Simulation summary

- ZrTiCo2Ge2 [Cm]: PET-OMat-S (machine-learned potential) mixing enthalpy with respect to P63mc TiCoGe and P63mc ZrCoGe -3.291 meV per atom